Calculated properties

compound, symmetry, functional, remark, formation energy [eV/atom]
AlNbO4, P2, DFT-PBEsol, -, -2.71
Y4ZnGa3, Imm2, DFT (LDA), doubtful: it includes the strain energy of another functional's geometry, -0.60
Y5ScAs3Te3, Cm, DFT-PBEsol, -, -1.53
Sr4O2TeSe, Amm2, hybrid DFT (HSE06), -, -2.35